DFT results

Q: What does r2SCAN give for Sc4Pt2CuZn intermetallic in R-3m?
A: The shear modulus μ is 46.3 GPa, the E is 123 GPa, the Poisson coefficient is 0.33, the density ρ is 8.23 g/cm^3, the bulk modulus (K) is 120 GPa and the A^U is 0.32.